substitutional N on the O site in amorphous In-Ga-O (In:Ga = 1:5), O site, originally CN = 4 with r(O–Ga) = 1.89, 1.93, 2.06, 2.28 Å by r2SCAN meta-GGA (remark: a learned potential made the glass; not checked against measurements, and a related check on crystals missed; a single hole may be bound too weakly; one site in one model; includes a lasting rearrangement of the glass) => effective correlation energy U 0.29 eV
the sublimation Zn2(C6H10NS2)4(s) → Zn2(C6H10NS2)4(g) (C6H10NS2 has SMILES S=C([S-])N1CCCCC1), molecular crystal, space group P-1, 1 formula unit per primitive cell by r2SCAN+rVV10//rev-vdW-DF2 (remark: the same calculation in rev-vdW-DF2 missed its lab check on differences between like compounds) => static sublimation energy (no vibrations) 278.3 kJ/mol, sublimation enthalpy at 298 K (estimated as the static energy minus 2RT) 273.4 kJ/mol
H/Si(001)-(2×1), H-covered everywhere but the reaction site, reaction Ge2H6(g) → GeH3* + GeH3* (dissociative adsorption; GeH3 goes to the Si atom and GeH3 to the C atom) at the two atoms of one dimer (bare Si and bare C), surface supercell of 2.36 nm² by rev-vdW-DF2//r2SCAN+rVV10 (remark: not checked against measurements; other bonds change too; the product isn't quite the equation's) => reaction energy (from the separated reactants to the product) -0.97 eV
a-In–Ga–Zn–O with cation ratio In:Ga:Zn = 1:3:2, Zn atom (neighbours O at 2.01, 2.02, 2.09 and 2.10 Å; H at 1.94 Å; nearest metal Ga at 2.89 Å; 1.94 Å from the defect) at interstitial H (charge 0; as H on metal; nearest metals Zn at 1.9 Å, In at 2.2 Å, Ga at 2.2 Å, Ga at 3.1 Å and Ga at 3.3 Å) by HSE06 on r2SCAN geometries (remark: a learned potential made the glass; the structure isn't a minimum in HSE06; this form is never the stable one in HSE06) => net s spin on the atom (in its PAW sphere) -0.004 electrons, net p spin on the atom (in its PAW sphere) 0.003 electrons, net d spin on the atom (in its PAW sphere) 0.021 electrons
dimerized Si(100)-(2×1) surface saturated with one H atom per dimer atom, reaction HfI4 → HfI3* + I* (opening one of the surface's Si-Si bonds), in-plane cell area 1.18 nm², pressure of the gas 10 Pa by transition-state theory on r2SCAN+rVV10 (remark: this method missed its lab check on sticking probabilities; a lower path may exist; the product can fall back, so it assumes a further step that takes 1 s; with estimated vibrations) => log10 of the net rate per site in s⁻¹, ignoring competing reactions (150 °C) -35.8, log10 of the net rate per site in s⁻¹, ignoring competing reactions (250 °C) -31.8, log10 of the net rate per site in s⁻¹, ignoring competing reactions (350 °C) -29.0, log10 of the net rate per site in s⁻¹, ignoring competing reactions (450 °C) -27.0
N5 Ta4 [I4/m], Al_Ta center by PBEsol on r2SCAN geometries (remark: not checked against measurements) => solution energy (against bulk Al and bulk Ta) 0.74 eV
an isolated pair of neutral Si and Ar atoms, lowest electronic state found, relative to the separate atoms by scalar-relativistic r2SCAN (remark: not checked against measurements) => interaction energy (0.15 Å apart) 9123.2 eV, interaction energy (0.2 Å apart) 5265.7 eV, interaction energy (0.25 Å apart) 3311.8 eV, interaction energy (0.3 Å apart) 2248.5 eV, interaction energy (0.35 Å apart) 1631.6 eV, interaction energy (0.4 Å apart) 1192.4 eV
decomposition of surface-bound CH3NH to surface-bound CH2NH and hydrogen adatom on Cu(111) by optB88-vdW//rev-vdW-DF2 (remark: not checked against measurements) => reaction energy (each species adsorbed separately) 0.45 eV
amorphous-phase InGaZnO4, O atom (bonded to 2 In and 2 Ga; 2.96 Å from the defect) at an O vacancy (charge 0; the missing O was bonded to 1 In, 1 Ga and 1 Zn; nearest metals Ga at 1.8 Å, In at 2.1 Å, Zn at 2.4 Å, Ga at 2.8 Å and Ga at 3.2 Å) by LAK on r2SCAN geometries (remark: such values missed their lab check; a learned potential made the glass; it may ionize in a larger cell) => quadrupole coupling C_Q of ¹⁷O 2.14 MHz
perovskite SrTiO3 with 1 Cd for Sr in 4 formula units, stress-free, space group Cm, pseudocubic axes a ≤ b ≤ c by r2SCAN+rVV10 (remark: not checked against measurements; functionals disagree on how polar it is; omits the quantum motion that keeps real SrTiO3 non-polar; includes local shifts around the defects) => mean polar displacement of Ti along a 0.000 Å, mean polar displacement of Ti along b 0.043 Å, mean polar displacement of Ti along c 0.051 Å
indium gallium oxide (amorphous, 3 In per 1 Ga), 12 O atoms (those within 4 Å of the defect) at an O vacancy (charge 0; the missing O was bonded to 3 In and 1 Ga; nearest metals Ga at 1.6 Å, In at 1.9 Å, In at 2.4 Å, In at 2.5 Å and In at 3.7 Å) by r2SCAN meta-GGA (remark: not checked against measurements; a learned potential made the glass) => mean initial-state O 1s binding-energy shift (relative to the same atoms without the defect) 0.05 eV
alpha-alumina [R-3c], (N_O–C_O) defect complex, charge 0, spin 1/2, about C1 symmetry, nucleus: Al with 5 O at 1.87 to 2.00 Å and 1 C at 2.04 Å, 2.04 Å from the atom with the most spin by DD-PBE0 on HSE06 geometries => quadrupole coupling eQVzz/h of ²⁷Al -6.86 MHz, net spin on the atom (in its Voronoi cell) 0.028 electrons